Calculated properties

Q: What does r2SCAN+U give for MnGe2O6 (C2/c)?
A: The largest local spin moment inside an integration sphere is 2.52 Bohr magnetons.

Q: What does r²SCAN give for PtSnGe (F-43m)?
A: The density of states at the Fermi level with spin-orbit coupling is 0.32 per eV per atom.

Q: What does r²SCAN give for V5AlC2 (Immm)?
A: The atomic volume is 11.4 Å³ per atom.

Q: What does HSE give for Ag2O (Ibam)?
A: The calculated minimum direct band gap is 1.23 eV and the calculated E_gap with SO coupling is 0.91 eV.
Experiment gives Ag2O (Pn-3m) a band gap of 1.2 eV (approximate value) and a band gap of 1.2 eV (300 K).

Q: What does r²SCAN give for Ag3Mg2(PO4)3 (C2/c)?
A: The hull distance is 3 meV per atom, the E_coh per atom is 4.83 eV/atom and the ρ is 4.80 g/cc.

Q: What does r²SCAN give for CaTi3Bi4 (Fmmm)?
A: The heat of formation is -0.47 eV/atom.

Task: estimate the r2SCAN+rVV10 result for NaVTe2 (C2/m).
Answer: imaginary part of the interband dielectric function at 0.5 eV 5.0, imaginary part of the interband dielectric function at 0.75 eV 7.9, imaginary part of the interband dielectric function at 1 eV 11, imaginary part of the interband dielectric function at 1.25 eV 4.6, imaginary part of the interband dielectric function at 1.5 eV 3.4 and imaginary part of the interband dielectric function at 2 eV 4.4

Task: estimate the r²SCAN result for LuZrGe4 (Amm2).
Answer: Bader volume averaged over Lu sites 14.6 Å³, Bader volume averaged over Zr sites 14.7 Å³ and Bader volume averaged over Ge sites 21.3 Å³

Q: What does r2SCAN+U+rVV10 shifted to the HSE06 gap give for TlSnVBr6 (P312)?
A: The calculated offset of the absorption onset above the band gap is 0.10 eV, the absorption threshold for vertical transitions at α = 10 μm⁻¹ is 1.04 eV, the optical absorption coefficient for vertical transitions at a wavelength of 589 nm is 1.0 per μm and the limiting efficiency of a 0.5-micrometre-thick solar cell based on the direct absorption spectrum is 19.2 %.

Q: What does r2SCAN+SOC give for Ba2MnTaS6 (Fm-3m)?
A: The magneto-crystalline anisotropy energy density K_MCA is 0.50 MJ/m³ and the E_MCA is 0.72 meV per magnetic atom.

Q: What does r²SCAN give for Ga2Ti7O6 (C2/m)?
A: The Bader volume averaged over Ga sites is 20.9 Å³, the Bader volume averaged over Ti sites is 9.7 Å³ and the Bader volume averaged over O sites is 11.3 Å³.

Task: estimate the r²SCAN result for LaEuRu4Si4 (P4/mmm).
Answer: imaginary part of the interband dielectric function at 3 eV 11 and imaginary part of the interband dielectric function at 5 eV 9.6

Q: What does r2SCAN+rVV10 shifted to the HSE06 gap give for Cs2Se2 (Pbam)?
A: The refractive index n (λ → ∞) is 2.07, the optical dielectric constant is 4.30, the index of refraction at 589 nm is 2.20, the optical birefringence (λ → ∞) is 0.231, the Δn at 589 nm is 0.327 and the absorption threshold for vertical transitions at α = 1 μm⁻¹ is 2.66 eV.

Task: estimate the r²SCAN result for Sc4AgZn2Ga (R-3m).
Answer: unscreened Drude plasma frequency ħω_p 3.77 eV, smallest principal Drude plasma energy ħω_p 3.62 eV, position of the lowest plasmon resonance 13.00 eV, solar-weighted absorptance of an optically thick sample 48 %, daylight transmittance of a 10 nm film 29 % and width of the hyperbolic region 0.00 eV

Q: What does r2SCAN+rVV10 shifted to the HSE06 gap give for LiVCl2F4 (I4/mmm)?
A: The calculated offset of the absorption onset above the band gap is 0.00 eV, the absorption threshold for vertical transitions at α = 10 μm⁻¹ is 2.34 eV, the optical absorption coefficient for vertical transitions at a wavelength of 589 nm is 0.00 per μm and the limiting efficiency of a 0.5-micrometre-thick solar cell based on the direct absorption spectrum is 16.7 %.

Task: estimate the r²SCAN result for Zr6PdIn (I4/mmm).
Answer: electronic DOS at the Fermi energy 0.73 per eV per atom